Calculated properties

Calculations on an isolated slab with 6 metal-atom layers built from bulk P21/c ZrO$_2$ in the (111) orientation (bare, doped with 1 Ge for Zr per 49 Å² cell, dopants in the second cation layer) with PBEsol on r²SCAN+rVV10 geometries (remark: not checked against measurements) yield a solution energy (taking up rutile GeO2 and giving off monoclinic ZrO2) of 0.660 eV per Ge and a change on doping in the vacuum-level step (face near the dopants minus far face) of 0.12 eV.